| Compound | Symmetry | Method | Photon energy hν at the 1 per micron onset of direct absorption [eV] | Calculated absorption edge offset above E_g [eV] | Photon energy hν at the 10 per micron onset of direct absorption [eV] | Direct-transition absorption coefficient α(589 nm) [per μm] | Ideal solar conversion efficiency of a 0.5 micron thick PV cell without phonon-assisted absorption [%] |
|---|---|---|---|---|---|---|---|
| trigonal Na2BaMn(PO4)2 | P-3m1 | r²SCAN+U shifted to the HSE06 gap | 6.53 | 1.11 | 7.34 | 0.00 | 0.0 |
| triclinic C16H18RuS2 | P-1 | r²SCAN+rVV10 shifted to the HSE06 gap | 3.06 | 0.16 | 3.71 | 0.00 | 3.9 |
| tetragonal K3Mn2Cl7 | I4/mmm | r²SCAN+U+rVV10 shifted to the HSE06 gap | 5.66 | 0.19 | 5.81 | 0.00 | 0.0 |
| monoclinic SrAg2MnV2O8 | C2/c | r²SCAN+U shifted to the HSE06 gap | 3.37 | 0.45 | 3.54 | 0.00 | 1.9 |